At the r2SCAN+rVV10 level, SnLiBr₃ (space group P6₃) shows an energy of formation of -1.15 eV/atom.
At the r2SCAN+rVV10 level, AcSbTe3S (space group P4/nmm) shows an energy of formation of -1.01 eV/atom.
According to GGA-PBEsol, Sb₂SeS₂ (space group P2₁/m) has an energy of formation of -0.25 eV/atom.
According to r2SCAN+D4, PNF₂ (space group Cmc2₁) has an energy of formation of -1.95 eV/atom.
At the r²SCAN level, AgPdLiH₃ (space group P3m1) shows an energy of formation of -0.10 eV/atom.
At the HSE06+D3 level, WMoSe4 (space group R3m) shows an energy of formation of -0.67 eV/atom.
At the r²SCAN level, Be₃FeTi₃Si₂ (space group P6̄2m) (non-spin-polarized) shows an energy of formation of -0.40 eV/atom.
According to r²SCAN, IrPS (space group Pca2₁) has an energy of formation of -0.89 eV/atom.